[r2SCAN+U] SrCo2PtO6 (P312): density = 6.39 g cm⁻³, formation energy with respect to competing phases = 3 meV atom⁻¹
[r2SCAN+D4] AsCl5 (Cmm2): density = 2.31 g cm⁻³
[r2SCAN+rVV10] CaBiO2I (I4mm): density = 6.44 g cm⁻³, formation energy with respect to competing phases = 11 meV atom⁻¹, cohesive energy = 4.42 eV/atom
[r2SCAN+U] MgV2O4 (P21/c, No. 14): density = 4.40 g cm⁻³, formation energy with respect to competing phases = 116 meV atom⁻¹ [expt.: MgV2O4 (magnesiocoulsonite, Fd-3m): density 4.31 g/cm³]